DFT results

| Compound | Space group | Case | Functional | Result |
|---|---|---|---|---|
| LiCaP | P-62m | +1% biaxial strain in the (0001) plane | PET-OMAD-S+D3(BJ) (machine-learned potential) | strain energy per atom 1.152 meV atom⁻¹; average in-plane stress (σxx + σyy)/2 (tensile > 0) 1.027 GPa |
| NiMnB₂P₂ | Pm, #6 | (010) biaxial strain, ε∥ = +2.4%, ε⊥ = 0 | MACE-MPA-0 (machine-learned potential) | strain energy per atom 11.22 meV atom⁻¹; average in-plane stress (σxx + σyy)/2 (tensile > 0) 6.495 GPa |
| beta-PdBi | - | ε_[100] = +1%, uniaxial | SevenNet-0 (machine-learned potential) | strain energy per atom 0.199 meV atom⁻¹; stress along the uniaxial loading direction (positive for tension) 0.275 GPa |
| BiInCs₂Cl₆ | P4/mmm, #123 | sheared by +1.5% between the [110] and [001] axes | DFT (PBEsol) | strain energy per atom 0.001 meV atom⁻¹; shearing stress 0.049 GPa |
| ferroelectric orthorhombic HfO₂ | - | under biaxial strain of -0.75% in the (001) plane | CHGNet 0.3.0 (machine-learned potential) | strain energy per atom 1.289 meV atom⁻¹; average in-plane stress (σxx + σyy)/2 (tensile > 0) -2.576 GPa |
| ordered Mo₀.₅W₀.₅O₃ | P4/mmm, #123 | under biaxial strain of +1% in the (001) plane | DFT (PBE) | strain energy per atom 4.777 meV atom⁻¹; average in-plane stress (σxx + σyy)/2 (tensile > 0) 5.710 GPa |
| wurtzite GaN | P63mc | +1.5% biaxial strain in the (0001) plane | DFT (PBEsol) | strain energy per atom 5.716 meV atom⁻¹ |
| Al₃TiO₆ | R3, #146 | under biaxial strain of +2.25% in the (0001) plane | MACE-MPA-0 (machine-learned potential) | strain energy per atom 13.53 meV atom⁻¹; average in-plane stress (σxx + σyy)/2 (tensile > 0) 10.22 GPa |